First-principles data

Crystal & System & Method & Remark & Result \\
\hline
solid Cr(C9H10S)(CO)3 (C9H10S has SMILES CC1SCc2ccccc21) & molecular lattice, space group P21, primitive-cell Z = 2 & rev-vdW-DF2 & this method missed its lab check on differences between like compounds; melting and decomposition are ignored; this method overstates metal-organics' vapor pressures, on average over tenfold; this functional's sublimation energies depend on the pseudopotentials & log₁₀(P_sat/Pa) at 25 °C -3.4; log₁₀(P_sat/Pa) at 100 °C 0.6; log₁₀(P_sat/Pa) at 150 °C 2.4; log₁₀(P_sat/Pa) at 200 °C 3.9; sublimation temperature at 1 Torr vapor pressure 414 K \\
solid C10H24Cl2GeN6 (SMILES CN(C)C(=[N][Ge]([Cl])([Cl])[N]=C(N(C)C)N(C)C)N(C)C) & molecular crystal, sp. gr. P21/c, Z(primitive) = 4 & r2SCAN+rVV10//rev-vdW-DF2 & the same calculation in rev-vdW-DF2 missed its lab check on differences between like compounds; melting and decomposition are ignored & log₁₀(P_sat/Pa) at 25 °C -6.3; log₁₀(P_sat/Pa) at 125 °C -0.2; log₁₀(P_sat/Pa) at 175 °C 1.8; log₁₀(P_sat/Pa) at 225 °C 3.4; sublimation temperature at 1 Torr vapor pressure 458 K \\
solid C10H20ClN2Sb (SMILES CC(C)(C)[N]1C=C[N](C(C)(C)C)[Sb]1[Cl]) & crystalline molecular solid, Pbca phase, Z = 8 per primitive cell & PBE0-D4//rev-vdW-DF2 & the same calculation in rev-vdW-DF2 missed its lab check on differences between like compounds; melting and decomposition are ignored; the crystal's bond lengths may be wrong, to judge by measurements; the molecule's bonding changes as it leaves the crystal & log₁₀(P_sat/Pa) at 25 °C -0.8; log₁₀(P_sat/Pa) at 100 °C 2.6; log₁₀(P_sat/Pa) at 150 °C 4.2; log₁₀(P_sat/Pa) at 200 °C 5.4; sublimation temperature at 1 Torr vapor pressure 361 K \\
solid Cr(C10H12O2)(CO)3 (C10H12O2 has SMILES CC1(c2ccccc2)OCCO1) & molecular crystal, sp. gr. P-1, Z(primitive) = 2 & PBE0-D4//rev-vdW-DF2 & the same calculation in rev-vdW-DF2 missed its lab check on differences between like compounds; melting and decomposition are ignored; this method overstates metal-organics' vapor pressures, on average over tenfold & log₁₀(P_sat/Pa) at 25 °C -1.2; log₁₀(P_sat/Pa) at 75 °C 1.4; log₁₀(P_sat/Pa) at 125 °C 3.4; log₁₀(P_sat/Pa) at 175 °C 4.9; sublimation temperature at 1 Torr vapor pressure 365 K \\